DFT results

CdI2-type PtSe2
functional: vdW-DF-cx
density of states within about 0.2 eV of the Fermi level: 0.254 states/eV per atom

(110)-oriented cubic AlPdLi2 surface (F-43m), 4.3 Å thick film
functional: PBEsol
remark: doubtful
density of states within about 0.2 eV of the Fermi level: 0.399 states/eV per atom

4Hc-TaSe2, two-dimensional (2D) nanosheet, N = 2 layers
functional: LDA
density of states within about 0.2 eV of the Fermi level: 0.791 states/eV per atom

(100)-oriented tetragonal AlNaSi surface (P4/nmm), 12.3 Å thick film
functional: PBE+D3(BJ)
density of states within about 0.2 eV of the Fermi level: 0.079 states/eV per atom

(110)-oriented cubic Ir2MgSi surface (Fm-3m), 8.4 Å thick film
functional: LDA
density of states within about 0.2 eV of the Fermi level: 0.499 states/eV per atom

(001)-oriented rock-salt ZrN surface, 9.1 Å thick film
functional: WC
density of states within about 0.2 eV of the Fermi level: 0.432 states/eV per atom

(010)-oriented orthorhombic VWO4 surface (Cmmm), 3.4 Å thick film
functional: WC
density of states within about 0.2 eV of the Fermi level: 0.700 states/eV per atom
spin polarisation near the Fermi level: 63.72 %
largest spin moment on one atom: 2.326 μB

InCu2La, film with its surfaces parallel to the (110) planes, ≈7-Å-thick layer
functional: revPBE
density of states within about 0.2 eV of the Fermi level: 0.665 states/eV per atom

Ag3Au, film with its surfaces parallel to the (0001) planes, thickness of about 10 Å, with substitution of the outermost Ag by Mg
functional: LDA
remark: doubtful
density of states within about 0.2 eV of the Fermi level: 0.301 states/eV per atom

(110)-oriented tetragonal Ti2ZrN2O surface (I4mm), 10.9 Å thick film
functional: PBE
density of states within about 0.2 eV of the Fermi level: 0.423 states/eV per atom

(010)-oriented orthorhombic ZrGe2 surface (Cmcm), 14.9 Å thick film
functional: PBEsol
density of states within about 0.2 eV of the Fermi level: 0.324 states/eV per atom

rhombohedral GaCuO2 (R3m), two-dimensional (2D) nanosheet, 1L
functional: rev-vdW-DF2
density of states within about 0.2 eV of the Fermi level: 0.368 states/eV per atom

(110)-oriented Ag surface, 8.8 Å thick film
functional: PBEsol
density of states within about 0.2 eV of the Fermi level: 0.295 states/eV per atom

tetragonal Al5Cu2Ni3 (P4/mmm)
functional: WC
density of states within about 0.2 eV of the Fermi level: 0.271 states/eV per atom

(111)-oriented cubic Ti2Ni surface (Fm-3m), 16.7 Å thick film
functional: PBE
density of states within about 0.2 eV of the Fermi level: 1.668 states/eV per atom

(110)-oriented orthorhombic Ni2GeSi surface (Pmm2), 6.9 Å thick film
functional: vdW-DF-cx
density of states within about 0.2 eV of the Fermi level: 0.368 states/eV per atom

(11-20)-oriented rhombohedral NiCoSi4 surface (R-3m), 3.8 Å thick film
functional: r2SCAN
density of states within about 0.2 eV of the Fermi level: 0.443 states/eV per atom

NbTa2O6 (P-3m1)
functional: PBE
density of states within about 0.2 eV of the Fermi level: 0.553 states/eV per atom

1T-TiSe2
functional: PBE+D3(BJ)
density of states within about 0.2 eV of the Fermi level: 0.313 states/eV per atom
mean Fermi velocity: 4.198 10⁵ m/s

(11-20)-oriented trigonal Si2CGe surface (P3m1), 5.1 Å thick film
functional: WC
density of states within about 0.2 eV of the Fermi level: 0.531 states/eV per atom

tetragonal WGe2 (I4/mmm)
functional: PBEsol
density of states within about 0.2 eV of the Fermi level: 0.301 states/eV per atom
mean Fermi velocity: 4.683 10⁵ m/s

NbWMoS6 (Cm)
functional: rev-vdW-DF2
density of states within about 0.2 eV of the Fermi level: 0.337 states/eV per atom

(11-20)-oriented rhombohedral SnCdAs2 surface (R-3m), 8.0 Å thick film
functional: LDA
density of states within about 0.2 eV of the Fermi level: 0.445 states/eV per atom

MoReS3Se (Pm)
functional: PBE+D3(BJ)
density of states within about 0.2 eV of the Fermi level: 0.454 states/eV per atom

(100)-oriented orthorhombic CoFeB2 surface (Pmn2_1), 9.0 Å thick film
functional: PBEsol
density of states within about 0.2 eV of the Fermi level: 0.625 states/eV per atom
spin polarisation near the Fermi level: -52.07 %
largest spin moment on one atom: 2.058 μB

(11-20)-oriented trigonal Ga3CuCo surface (P3m1), 8.2 Å thick film
functional: PBE
density of states within about 0.2 eV of the Fermi level: 0.478 states/eV per atom

TaGe2 (Fddd), (001) surface, 8.9 Å film
functional: PBEsol
density of states within about 0.2 eV of the Fermi level: 0.835 states/eV per atom

CuO (P42/mmc)
functional: RPBE
density of states within about 0.2 eV of the Fermi level: 0.554 states/eV per atom
mean Fermi velocity: 2.984 10⁵ m/s

(11-20)-oriented rhombohedral LiGeSi surface (R3m), 9.7 Å thick film
functional: RPBE+D3
density of states within about 0.2 eV of the Fermi level: 0.283 states/eV per atom

FeCl2 (R-3m), sheet, 3 layers
functional: PBE
density of states within about 0.2 eV of the Fermi level: 0.745 states/eV per atom
spin polarisation near the Fermi level: -100 %
largest spin moment on one atom: 3.434 μB

orthorhombic Sn4Pt (Ccce)
functional: r2SCAN
density of states within about 0.2 eV of the Fermi level: 0.302 states/eV per atom

(110)-oriented tetragonal NbTiC2 surface (P4/mmm), 4.4 Å thick film
functional: PBEsol
density of states within about 0.2 eV of the Fermi level: 0.379 states/eV per atom